Simulation summary

At the PBE level, hexagonal SiC (carborundum) in P63/mmc shows a density of 3.902 g/cm³, a mean distance to the nearest neighbour of 2.043 Å, a lattice constant a of 2.877 Å, a lattice constant c of 4.762 Å and a shortest distance from Si to another atom of 2.043 Å. When SiC (6H, P63mc) is measured, the density is 3.21 g/cm³ (calculated from cell, X-ray).

According to PBEsol, NbSeF2 in P4/mmm has an elastic constant C13 of 20.61 GPa, an elastic constant C33 of 313.2 GPa, an elastic constant C44 of 25.77 GPa, a Poisson's ratio (Hill average) of 0.316, a longitudinal speed of sound in a polycrystal of 6.076 km/s and a transverse speed of sound in a polycrystal of 3.149 km/s.